First-principles data

r²SCAN predicts that an O atom (bonded to 2 Ga; to 2 Ga and 1 Zn without the defect; 1.49 Å from the defect) at interstitial H (charge +1; as a hydroxyl; nearest metals Ga at 2.5 Å, Ga at 2.6 Å, In at 2.6 Å, In at 2.7 Å and In at 2.7 Å) in amorphous InGaZnO4 (cooled at 3 K/ps) (remark: not checked against measurements; a learned potential made the glass; without the cell's charged background, about 0.2 eV higher per unit of positive charge; with the core hole its sign may differ) has an initial-state O 1s core-level binding energy shift relative to the O average in the defect-free film of -0.19 eV and an initial-state O 1s core-level shift (CLS) from the same atom's binding energy in the pristine structure of 0.01 eV.